Simulation summary

compound & space group & system & method & result \\
\hline
GeO & P2$_{1}$2$_{1}$2$_{1}$, no. 19 & gallium incorporated on the germanium sublattice & the study of a defect (r2SCAN, against HSE06's band edges) & ΔE$_{f}$ of the defect at midgap under optimal growth conditions for its formation 0.88 eV \\
Sr9O8S & P-3m1 & Rb on Sr's site & the study of a defect (r2SCAN, against HSE06's band edges) & ΔE$_{f}$ of the defect at midgap under optimal growth conditions for its formation 0.43 eV \\
KSc$_{3}$S$_{5}$ & Pnma, no. 62 & chlorine incorporated on the sulfur sublattice & the study of a defect (r2SCAN+rVV10, against HSE06's band edges) & ΔE$_{f}$ of the defect at midgap under optimal growth conditions for its formation -0.16 eV \\
SrAg$_{2}$SiSe$_{4}$ & I222, no. 23 & interstitial hydrogen & the study of a defect (r2SCAN+rVV10, against HSE06's band edges) & ΔE$_{f}$ of the defect at midgap under optimal growth conditions for its formation 1.40 eV \\
TbCuS$_{2}$ & P2$_{1}$/c, no. 14 & interstitial hydrogen & the study of a defect (r2SCAN+rVV10, against HSE06's band edges) & ΔE$_{f}$ of the defect at midgap under optimal growth conditions for its formation 1.81 eV; E$_{f}$(H_i⁺, E$_{F}$ = E$_{VBM}$) 0.72 eV \\
MgGeWN4 & R3 & Al on Mg's site & the study of a defect (r2SCAN, against HSE06's band edges, with one trapped carrier's self-interaction removed) & ΔE$_{f}$ of the defect at midgap under optimal growth conditions for its formation -0.39 eV \\
MgAl$_{2}$SnN$_{4}$ & Pc, no. 7 & nickel incorporated on the tin sublattice & the study of a defect (r2SCAN, against HSE06's band edges) & ΔE$_{f}$ of the defect at midgap under optimal growth conditions for its formation 3.57 eV \\
KNi$_{2}$AlO$_{6}$ & P-31m, no. 162 & cobalt incorporated on the nickel sublattice & the study of a defect (r2SCAN, against HSE06's band edges) & ΔE$_{f}$ of the defect at midgap under optimal growth conditions for its formation 0.72 eV \\
CaSnTe$_{2}$ & Fd-3m, no. 227 & interstitial hydrogen & the study of a defect (r2SCAN+rVV10, against HSE06's band edges) & ΔE$_{f}$ of the defect at midgap under optimal growth conditions for its formation 1.68 eV \\
Cu$_{3}$TaTe$_{2}$Se$_{2}$ & Cmm2, no. 35 & arsenic incorporated on the selenium sublattice & the study of a defect (r2SCAN, against HSE06's band edges) & ΔE$_{f}$ of the defect at midgap under optimal growth conditions for its formation 0.45 eV \\
YBi$_{3}$O$_{6}$ & R-3, no. 148 & lead incorporated on the bismuth sublattice & the study of a defect (r2SCAN, against HSE06's band edges, with one trapped carrier's self-interaction removed) & ΔE$_{f}$ of the defect at midgap under optimal growth conditions for its formation -0.10 eV \\
Be5Sb2Te4 & Pnma & interstitial H & the study of a defect (r2SCAN+rVV10, against HSE06's band edges) & ΔE$_{f}$ of the defect at midgap under optimal growth conditions for its formation 1.75 eV \\
Cs$_{2}$Cd$_{3}$Te$_{4}$ & Ibam, no. 72 & antimony incorporated on the tellurium sublattice & the study of a defect (r2SCAN+rVV10, against HSE06's band edges) & ΔE$_{f}$ of the defect at midgap under optimal growth conditions for its formation 0.43 eV \\
B$_{3}$As$_{2}$P & Cmc2$_{1}$, no. 36 & beryllium incorporated on the boron sublattice & the study of a defect (r2SCAN, against HSE06's band edges) & ΔE$_{f}$ of the defect at midgap under optimal growth conditions for its formation 0.46 eV \\
B$_{2}$AsP & I-42d, no. 122 & interstitial hydrogen & the study of a defect (r2SCAN+rVV10, against HSE06's band edges) & ΔE$_{f}$ of the defect at midgap under optimal growth conditions for its formation 3.24 eV \\
Cs2PtI6 & Fm-3m & interstitial H & the study of a defect (r2SCAN, against HSE06's band edges, with one trapped carrier's self-interaction removed) & ΔE$_{f}$ of the defect at midgap under optimal growth conditions for its formation 1.35 eV \\
ordered Ga$_{0.125}$Al$_{0.875}$Sb & P3m1, no. 156 & interstitial hydrogen & the study of a defect (r2SCAN, against HSE06's band edges) & ΔE$_{f}$ of the defect at midgap under optimal growth conditions for its formation 1.79 eV \\
Si$_{2}$BP & I-42d, no. 122 & interstitial hydrogen & the study of a defect (r2SCAN, against HSE06's band edges) & ΔE$_{f}$ of the defect at midgap under optimal growth conditions for its formation 1.76 eV \\
HgZn$_{2}$Be$_{2}$Te$_{5}$ & I-4m2, no. 119 & interstitial hydrogen & the study of a defect (r2SCAN+rVV10, against HSE06's band edges) & ΔE$_{f}$ of the defect at midgap under optimal growth conditions for its formation 1.42 eV \\
MgGeP2 & Pna21 & Li on Mg's site & the study of a defect (r2SCAN, against HSE06's band edges) & ΔE$_{f}$ of the defect at midgap under optimal growth conditions for its formation 0.70 eV \\
Ag$_{2}$SiSe$_{3}$ & Cmc2$_{1}$, no. 36 & interstitial hydrogen & the study of a defect (r2SCAN+rVV10, against HSE06's band edges) & ΔE$_{f}$ of the defect at midgap under optimal growth conditions for its formation 1.40 eV; E$_{f}$(H_i⁺, E$_{F}$ = E$_{VBM}$) 0.70 eV \\
stannite Cu$_{2}$CdSiTe$_{4}$ & I-42m, no. 121 & interstitial hydrogen & the study of a defect (r2SCAN, against HSE06's band edges) & ΔE$_{f}$ of the defect at midgap under optimal growth conditions for its formation 1.65 eV \\
TaS$_{2}$I$_{2}$ & C2/m, no. 12 & interstitial hydrogen & the study of a defect (r2SCAN+rVV10, against HSE06's band edges) & ΔE$_{f}$ of the defect at midgap under optimal growth conditions for its formation 1.33 eV \\
ZrIBr$_{2}$ & Pmmn, no. 59 & interstitial hydrogen & the study of a defect (r2SCAN+rVV10, against HSE06's band edges) & ΔE$_{f}$ of the defect at midgap under optimal growth conditions for its formation 0.92 eV \\